Simulation summary

[LDA + Kubo-Greenwood on PBEsol geometries] osmium monosilicide (OsSi) (Pm-3m), randomly distributed Si_Os substitutional defects, c = 6.1/100 per lattice site, or 12% relative to Os sites only, static ions, directional average (remark: not checked against measurements; spin-orbit coupling, which is left out, would probably raise it; many defects may have changed form on relaxing): residual resistivity ρ0 = 61.5 micro-ohm cm, ρ_res/c (c = defect concentration) = 10 μΩ cm per % of sites
[r2SCAN + Kubo-Greenwood on PBEsol geometries] ditantalum nitride (Ta2N) (P-3m1), randomly distributed Si_Ta substitutional defects, c = 3.0/100 per lattice site, or 5% relative to Ta sites only, static ions, directional average (remark: not checked against measurements; many defects may have changed form on relaxing): residual resistivity ρ0 = 39.8 micro-ohm cm, ρ_res/c (c = defect concentration) = 13 μΩ cm per % of sites
[PBEsol + Kubo-Greenwood] lithium aluminide (LiAl) (Fd-3m), randomly distributed Al_Li substitutional defects, c = 6.2/100 per lattice site, or 12% relative to Li sites only, static ions, directional average (remark: not checked against measurements; over 15% unsure, as the sampled cells differ; a cell changed shape, which a film might not allow): residual resistivity ρ0 = 70.7 micro-ohm cm, ρ_res/c (c = defect concentration) = 11 μΩ cm per % of sites
[PBEsol + Kubo-Greenwood] Al3Ni2 (P-3m1), randomly distributed Ni vacancies, c = 6.0/100 per lattice site, or 15% relative to Ni sites only, static ions, directional average (remark: not checked against measurements): residual resistivity ρ0 = 32.5 micro-ohm cm, ρ_res/c (c = defect concentration) = 5.4 μΩ cm per % of sites
[PBEsol + Kubo-Greenwood] ruthenium aluminide (RuAl) (Pm-3m), randomly distributed Cu_Ru substitutional defects, c = 11.8/100 per lattice site, or 24% relative to Ru sites only, static ions, directional average (remark: not checked against measurements): residual resistivity ρ0 = 56.4 micro-ohm cm, ρ_res/c (c = defect concentration) = 4.8 μΩ cm per % of sites
[PBEsol + Kubo-Greenwood] zirconium nitride (ZrN) (Fm-3m), randomly distributed Zr vacancies, c = 5.8/100 per lattice site, or 12% relative to Zr sites only, static ions, directional average (remark: not checked against measurements): residual resistivity ρ0 = 63.6 micro-ohm cm, ρ_res/c (c = defect concentration) = 11 μΩ cm per % of sites
[r2SCAN + Kubo-Greenwood on PBEsol geometries] dinickel silicide (Ni2Si) (Pnma), site-exchange disorder, chemical long-range order 0.91 on a scale from 0 for random to 1 for ordered, stationary atoms, mean over directions (remark: not checked against measurements): residual resistivity ρ0 = 62.2 micro-ohm cm
[r2SCAN + Kubo-Greenwood on PBEsol geometries] AlPt (P2_13), randomly distributed Al_Pt substitutional defects, c = 6.2/100 per lattice site, or 12% relative to Pt sites only, static ions, directional average (remark: not checked against measurements; the host has few or slow carriers, so it may be off severalfold): residual resistivity ρ0 = 130 micro-ohm cm, ρ_res/c (c = defect concentration) = 21 μΩ cm per % of sites
[r2SCAN + Kubo-Greenwood on PBEsol geometries] ruthenium (Ru) (P6_3/mmc), randomly distributed C interstitials, mean over directions with stationary atoms, 12.0 defects for every 100 sites of the host lattice (remark: not checked against measurements): residual resistivity ρ0 = 40.7 micro-ohm cm, ρ_res/c (c = defect concentration) = 3.4 μΩ cm per % of sites
[PBEsol + Kubo-Greenwood] CoAl (Pm-3m), randomly placed Co vacancies, 11.8 per 100 lattice sites, or 24% of the Co sites, atoms at rest, averaged over directions (remark: not checked against measurements): residual resistivity ρ0 = 107 micro-ohm cm, ρ_res/c (c = defect concentration) = 9.1 μΩ cm per % of sites
[PBEsol + Kubo-Greenwood] molybdenum disilicide (MoSi2) (I4/mmm), randomly distributed Si vacancies, c = 3.2/100 per lattice site, or 5% relative to Si sites only, static ions, directional average (remark: not checked against measurements; the host has few or slow carriers, so it may be off severalfold): residual resistivity ρ0 = 140 micro-ohm cm, ρ_res/c (c = defect concentration) = 44 μΩ cm per % of sites
[PBEsol + Kubo-Greenwood] CaAl4 (I4/mmm), randomly distributed Ca_Al substitutional defects, c = 6.0/100 per lattice site, or 8% relative to Al sites only, static ions, directional average (remark: not checked against measurements; the lattice partly rebuilt itself on relaxing): residual resistivity ρ0 = 136 micro-ohm cm, ρ_res/c (c = defect concentration) = 23 μΩ cm per % of sites